DFT results

Crystal, Symmetry, Theory, Result
Be3Zn3SiGe5As12, C2, DFT-r2SCAN, average bond length from Si to its 4 closest atoms 2.379 Å; average bond length from Ge to its 4 closest atoms 2.438 Å
Sn6Si3Ge, Cm, DFT-r2SCAN, average bond length from Si to its 4 closest atoms 2.522 Å; average bond length from Ge to its 4 closest atoms 2.599 Å
SnSi, Cm, DFT-r2SCAN, average bond length from Si to its 4 closest atoms 2.516 Å
SnGeSi4C4, Cm, DFT-r2SCAN, average bond length from Si to its 4 closest atoms 2.019 Å; average bond length from C to its 4 closest atoms 1.989 Å
Y2CoNi3Si2Ge2, I212121, DFT-r2SCAN, average bond length from Si to its 4 closest atoms 2.319 Å
Cd4Pt4Si3Ge, Pm, DFT-r2SCAN, average bond length from Si to its 4 closest atoms 2.500 Å; average bond length from Ge to its 4 closest atoms 2.602 Å
Ni2AlSiGe2, P1, DFT-r2SCAN, average bond length from Si to its 4 closest atoms 2.416 Å
Si3CO8, C2, DFT-r2SCAN, average bond length from Si to its 4 closest atoms 1.623 Å; average bond length from C to its 4 closest atoms 1.385 Å